First-principles data

rev-vdW-DF2 run on AlEt3 adsorbed on bare Ti(0001), coverage 0.84 per nm², reacted: split into AlC6H9 (on Ti) and 6 × H (on Ti), 6 C-H bonds opened (remark: the same calculation in r2SCAN+rVV10 missed its lab check; the program warned about an electronic state; counts from the monomer, though the vapour can be largely dimers; other products may be lower) finished: reactive adsorption energy relative to the gas-phase molecule (negative = exothermic) = -8.10 eV
RPBE run on Rh self-diffusion along the Σ11 (113)[1-10] symmetric tilt grain boundary in fcc Rh (remark: the same calculation in r2SCAN missed its lab check) finished: Q ∥ [1-10] (incl. any defect formation) = 2.15 eV, Q ∥ [33-2] (incl. any defect formation) = 3.01 eV, activation energy in the easiest direction minus the bulk value = -1.29 eV
PBEsol ΔSCF on r2SCAN+rVV10 geometries run on uncovered (111) face of copper, F atom (bonded to C; F-C 1.35 Å; one of 2 alike) of intact adsorbed hexafluorobutadiene, 1.14 nm⁻² coverage (remark: not checked against measurements) finished: ΔE_B(F 1s) vs. C4F6(g) (F bound to C, 1.35 Å from its heavy neighbor) after adding the work function Φ of the adsorbate-free surface = -2.17 eV
a mean-field microkinetic model on rev-vdW-DF2 (worse than guessing on published processes) run on MoBr4/SiH3Cl thermal ALD of Mo3Si (MoBr4 dosed first) on Si-terminated Mo3Si(110), doses: 10 Pa for 2 s then 100 Pa for 10 s, with 5 s purges (remark: this model missed its lab check; growth from the precursor alone may be false; some by-products' volatility is assumed; self-limited growth, off the film's composition) finished: net Mo gain per ALD cycle at a substrate temperature of 100 °C = 5.7 atoms/nm², net Si gain per ALD cycle at a substrate temperature of 100 °C = 11 atoms/nm², net Mo gain per ALD cycle at a substrate temperature of 200 °C = 8.8 atoms/nm², net Si gain per ALD cycle at a substrate temperature of 200 °C = 18 atoms/nm²
harmonic transition-state theory on RPBE//rev-vdW-DF2 run on BHN(C(CH3)(NCH3))(CH3)* → Me-amd* + BH* on the Ru(10-15) surface, Me-amd: N,N'-dimethylacetamidinate (remark: the barrier may be far too high, as the path may not begin at the reactant's lowest pose) finished: 300 °C reverse rate constant per site at unit coverages, log10(k/s⁻¹) = 5.1
PBEsol run on (0001) face of beta-Si3N4 carrying 6.0 NH2 sites and 6.0 NH sites per nm², band of the skeletal bend at CH bonded to two C and Hf (mixed with the bend of CH bonded to two C and Hf; 2 modes per cell) at the reacting site after the step N-H* + Hf(MeCp)2Me(OMe) → N-Hf(MeCp)2(OMe)* + CH4, cell covering 1.5 square nanometres (remark: not checked against measurements; the product may have lower forms) finished: absolute IR intensity A per cell (E-field perpendicular to the surface) = 0.9 km/mol
LAK + defect scattering theory run on HfAl3 (No. 139), nitrogen replacing aluminum, Al 2b site, D0_22 structure (remark: not checked against measurements) finished: orientationally averaged specific residual resistivity (dilute limit) = 41.1 μΩ cm per at.%
r²SCAN run on InGaZnO4 with an amorphous structure, O atom (bonded to 2 In, 1 Ga and 1 Zn; 3.01 Å from the defect) at interstitial H (charge -1; as H on metal; nearest metals In at 1.7 Å, Ga at 2.4 Å, In at 2.6 Å, In at 3.1 Å and In at 3.2 Å) (remark: such values missed their lab check; a learned potential made the glass; usually not the lowest form at this charge) finished: oxygen-17 quadrupolar coupling C_Q = 2.35 MHz, asymmetry parameter of the nuclear quadrupole interaction = 0.27
rev-vdW-DF2//r2SCAN+rVV10 run on bare m-HfO2(-111) with adsorbed CO, molecular adsorption, coverage 0.76 nm⁻² finished: E_ad (negative values indicate attraction to the surface) = -0.54 eV
ωB97M-V//ωB97X-D3(BJ) run on gaseous Te(iPr)F, name: fluoro(isopropyl)tellurium finished: E(cation, optimized) − E(cation, neutral geometry) = -0.08 eV, E(anion, optimized) − E(anion, neutral geometry) = -0.75 eV
r2SCAN+rVV10 run on free-standing wurtzite (P6_3mc) ZnO(10-10) slab with 4 cation layers, pristine surface (remark: this method missed its lab check) finished: (d_1,2 − d_bulk)/d_bulk for cation planes numbered from the surface (mean over both sides of the slab) = -3.6 %, (d_2,3 − d_bulk)/d_bulk for cation planes numbered from the surface (mean over both sides of the slab) = -1.1 %
HISS run on single F-for-O substitution in an amorphous oxide with cation composition In:Ga:Zn = 5:1:6, O site originally coordinated by Ga (1.84 Å) and two In (2.06, 2.16 Å), E_F at the CBM, referenced to ½F2 and ½O2 (remark: a learned potential made the glass; not checked against measurements; one site in one model; includes a lasting rearrangement of the glass) finished: formation energy in charge state +1 = -0.41 eV, formation energy in charge state -1 = 0.82 eV
RPBE run on Σ33(441)[1-10] symmetric tilt GB in bcc W (remark: the same calculation in r2SCAN missed its lab check) finished: GBE (grain boundary energy) = 2.327 J m-2
LDA run on polar Pca2₁ ZrO2 with cation-site Y and anion-site F fractions of 6.25% and 3.12% respectively, no applied stress, one quasirandom Zr30Y2O62F2 supercell, single-domain homogeneous reversal, Pbcm-mediated, O crossing from one side of the cation planes to the other (remark: the same calculation in r2SCAN+rVV10 missed its lab check; real films switch at far lower fields) finished: intrinsic coercive field from the maximum slope of the switching path, forward = 14.4 MV/cm, intrinsic switching field from the maximum slope of the energy path, backward = 14.4 MV/cm
r2SCAN-D4//ωB97X-D3(BJ) run on the gas-phase ion-pair formation e⁻ + GaMe2(hfac) → GaMe(hfac)⁺ + CH3⁻ + e⁻, hfac: hexafluoroacetylacetonato (remark: not checked against measurements) finished: thermochemical onset at 0 K = 9.67 eV
B2GP-PLYP-D3(BJ)//ωB97X-D3(BJ) run on gas-phase dissociative electron attachment e⁻ + NiCl2(NMe3) → NiCl2⁻ + NMe3 (remark: not checked against measurements) finished: thermochemical onset at 0 K = -1.95 eV
HSE06 on r2SCAN+rVV10 geometries run on monolayer MoS2 capped with two WS2 layers in an overall AbA BaB AcA registry (lowest layer first), site letters run upward, cations lowercase and anions uppercase, layers constrained to equal in-plane lattice constants (remark: not checked against measurements) finished: theoretical band gap = 1.42 eV
HSE06 ΔSCF on r2SCAN+rVV10 geometries run on bare (0001) surface of α-Al2O3, N atom (bonded to 2 C and Hf, and to Al of the surface; one of 3 alike) of intact adsorbed Hf(NEtMe)4, 0.73 nm⁻² coverage (remark: its lab check passed, but had no case like this) finished: N 1s binding energy (referenced to the vacuum level of the adsorbate-free surface, calibrated to one measured line) = 403.54 eV
HSE06 on r2SCAN+rVV10 geometries run on lutetium-doped Hf0.5Zr0.5O2 in the polar Pca2_1 phase, Lu on 6.25% of cation sites with compensating V_O on 1.56% of O sites, zero stress, single Hf15Zr15Lu2O63 SQS cell, homogeneous polarization switching with polar and spacer layers interchanged finished: theoretical band gap (at the transition state) = 5.29 eV
PBEsol on rescaled r2SCAN geometries run on ruthenium aluminide (No. 221), free-standing wire, 1.56 nm across and running along [111],, Al37Ru37 per period, 74 atoms in total (remark: this method missed its lab check on elements' work functions) finished: Φ = 4.74 eV
ωB97M-V//ωB97X-D3(BJ) run on gas-phase ligand exchange Si(CH3)3(N(CH3)2) + BH3 → SiH(CH3)3 + BH2N(CH3)2 (remark: not checked against measurements) finished: H(TS) − H(separated reactants) at 298 K on the singlet (S = 0) surface = -34.2 kJ mol⁻¹
transition-state theory on r2SCAN+rVV10 run on clean (110) facet of Mo, reaction Ru(EtCp)2 → C14H17Ru* + H* (by C-H scission; Ru(EtCp)2 = bis(ethylcyclopentadienyl)ruthenium) at a full inhibitor layer of 3-hexyne (bound by hexyne → C6H9* + ½ H2; 3.3 per nm²), surface cell area 1.54 nm², p = 10 Pa (remark: not checked against measurements; an unconfirmed saddle; the inhibitors move aside, over an unknown barrier; with estimated vibrations) finished: Arrhenius activation energy of the reaction from the adsorbed state at 250 °C = 1.77 eV, base-10 logarithm of the Arrhenius A factor for reaction from the adsorbed precursor state in s⁻¹ at 250 °C = 12.9, log10(k/s⁻¹) from the adsorbed state at 250 °C = -4.2, log10 of the rate constant of the reverse reaction in s⁻¹ at 250 °C = 1.8, decadic logarithm of the reaction probability per incident molecule at 250 °C = -15.7
rev-vdW-DF2 run on step AlH(CH3)2I* + Cu* → AlH(CH3)I* + Cu(CH3)* on the Al-terminated (001) facet of the θ phase of CuAl2 (remark: the saddle is only one stage's, and another may be higher; DFT didn't follow the whole path) finished: d_TS(Al-C), breaking bond = 2.03 Å, transition-state C–Cu distance for the bond being formed = 2.26 Å, transition-state imaginary-mode wavenumber with immobile slab atoms, sign dropped = 21 cm-1, net Bader charge of the adsorbate at the transition state = -1.35 e, ZPE correction to the forward barrier = -0.02 eV
r²SCAN run on H interstitial in amorphous In-Ga-Zn-O (In:Ga:Zn = 2:1:2), mean over O[2Ga+1Zn] environments (remark: a learned potential made the glass; not checked against measurements) finished: E − ⟨E⟩ over O sites at q = +1 = 0.15 eV
r2SCAN-D4//ωB97X-D3(BJ) run on the gas-phase dissociation SbH2(SMe) → SbH(SMe) + H (remark: not checked against measurements) finished: bond cleavage energy at 0 K = 2.56 eV
r2SCAN+rVV10 run on TaN(100) (cubic, clean, distorted), Mo atom (in F6Mo; bonded to 6 F, and to N and Ta of the surface) of reacted MoF6 (split into F5Mo (on N and Ta) and F (on Ta)), 0.65 nm⁻² coverage (remark: the thin slab distorts; the surface is metastable, as it has a lower form; other products may be lower) finished: distance from Mo to its nearest bonded F neighbour = 1.87 Å, maximum Mo–F bond length = 2.34 Å, r(Mo_ads–N_surf) = 2.27 Å, r(Mo_ads–Ta_surf) = 2.54 Å, z − z(top heavy atom of the adsorbate-free surface) = 1.8 Å
B2GP-PLYP-D3(BJ)//ωB97X-D3(BJ) run on gas-phase dissociation ZnMe(nBu) → ZnMe + nBu (remark: not checked against measurements) finished: bond cleavage energy at 0 K = 2.88 eV
r2SCAN+rVV10 run on Mo(NMe2)4 adsorbed on amorphous SiO2 with 4.1 Si-CH3 per nm², molecular adsorption, coverage 0.69 nm⁻² (remark: one small patch, and a learned potential made the glass) finished: shortest intermolecular-type (nonbonded) H···H distance, adsorbed species to surface = 2.20 Å
r²SCAN run on m-zirconia, complex formed by hafnium replacing zirconium and hydrogen in an interstitial position, charge -1, C1 symmetry, local vibrational mode: the 2nd highest of 3 finished: kinetic energy distribution (KED) fraction for the H atom in the defect = 0.97
scalar-relativistic LDA run on neutral Sc atom interacting with a neutral Mo atom in vacuum, lowest-lying state found, measured from the free-atom dissociation limit (remark: not checked against measurements) finished: interaction potential at an internuclear distance of 1.2 Å = 38.24 eV, interaction potential at an internuclear distance of 1.3 Å = 21.39 eV, interaction potential at an internuclear distance of 1.4 Å = 10.74 eV, interaction potential at an internuclear distance of 1.5 Å = 4.211 eV, interaction potential at an internuclear distance of 1.6 Å = 0.447 eV, interaction potential at an internuclear distance of 1.8 Å = -2.982 eV
scalar-relativistic LDA run on an isolated pair of neutral O and Ir atoms, lowest electronic state found, relative to the separate atoms (remark: not checked against measurements) finished: interaction potential at an internuclear distance of 0.5 Å = 909.5 eV, interaction potential at an internuclear distance of 0.6 Å = 490.8 eV, interaction potential at an internuclear distance of 0.7 Å = 267.1 eV
RPBE//rev-vdW-DF2 run on reaction Ti(cyclo[CCHCHCHCH])(Cp)* → Ti(Cp)* + cyclo[CCHCHCHCH]* on Al-terminated Al3Ti(110) (remark: this method puts whole depositions too far uphill) finished: Δ_rE for separately adsorbed species = 0.13 eV